First-principles data

monoclinic CaAs2 (010) surface [P2_1/m], 3.8 Å thick; WC; calculated E_gap: 0.00 eV
orthorhombic YMn2PN (100) surface [Cmcm], 3.6 Å thick; HSE12s; calculated E_gap: 0.00 eV
tetragonal PtAu (100) surface [P4/nmm], 11.2 Å thick; HSE06 hybrid DFT; calculated E_gap: 0.00 eV; vs measured: bulk Au0.5Pt0.5 (alloy): band gap 0 eV (metallic, no gap)
Hg3Zn2Te5 [I-4m2], (100) surface, 6.7 Å film; HSE06 hybrid DFT; calculated E_gap: 1.64 eV
PbTe3 [P4/nmm], (100) surface, 11.2 Å film; HSE12; calculated E_gap: 0.00 eV
tetragonal La3ZnIn2 (110) surface [P4/mmm], 5.3 Å thick; DFT (PBEsol); calculated E_gap: 0.00 eV
hexagonal Zr12C6As2PSe3 [P-62m]; HSE06 hybrid DFT; calculated E_gap: 0.00 eV
AuGaGeSe4 [C2]; r²SCAN+D3(BJ); calculated E_gap: 1.10 eV
tetragonal Nb2W (001) surface [I4/mmm], 19.4 Å thick; HSE06 hybrid DFT; calculated E_gap: 0.00 eV
rhombohedral CaHfO3 [R-3]; HISS; calculated E_gap: 7.56 eV
orthorhombic Ni2AsPO8 [Imm2]; TM (remark: doubtful: the gap is so narrow that the bands may be crossed or inverted); calculated E_gap: 0.08 eV
monoclinic Y2CrMoCSi2 (010) surface [Cm], 7.4 Å thick; r2SCAN meta-GGA; calculated E_gap: 0.00 eV